a collision-limit estimate on CCSD(T)//PBE0-D3(BJ) with Lindemann falloff run on gas-phase reaction Sc(Me-amd)Cp2 → ScCp2 + Me-amd, Me-amd: N,N'-dimethylacetamidinate (remark: not checked against measurements; the program warned about an electronic state) finished: log k upper limit (base 10, k in s⁻¹) at 300 °C and 100 Pa N2 = -21.3